DFT results

## O vacancy in Mo(110)/m-HfO2(010)/Mo(110), 9.1 angstrom from the electrode's outer atomic plane at interface no. 2, inside monoclinic HfO2, bonding partners 4 Hf, 9.4×10¹³ per square centimetre
HSE06 hybrid DFT results
remark: one site in one model; not checked against measurements
E_f at the electrode's EF (O2 molecule reference): 6.47 eV
oxygen scavenging energy of this site, with the O ending as an interstitial in the electrode interior (negative = favorable): 5.99 eV
ΔE_seg of O from this site to the nearer interface (negative = favourable): 1.75 eV

## Ti on Hf's site in a stack of amorphous HfO2 between Ru(0001) electrodes, 2.8 Å from the electrode's outer plane at interface 1, at a site bonded to 5 O + 3 Ru, 10.5×10¹³ per cm²
r2SCAN meta-GGA results
remark: one site in one model; includes a wider rearrangement of the stack; not checked against measurements
ΔHf at the metal electrode's Fermi level, hcp Ti and hcp Hf references: 1.07 eV

## Y_Hf in an amorphous HfO2/amorphous SiO2 stack between TiN(001) electrodes with 1.7 excess O per nm², 2.6 Å from the electrode's outermost atomic layer at interface 1 with the amorphous HfO2, bonded to 1 N plus 6 O, 8.6×10¹³ cm⁻²
r2SCAN meta-GGA results
remark: one site in one model; includes a wider rearrangement of the stack; not checked against measurements
ΔHf at the metal electrode's Fermi level, hcp Y and hcp Hf references: -0.38 eV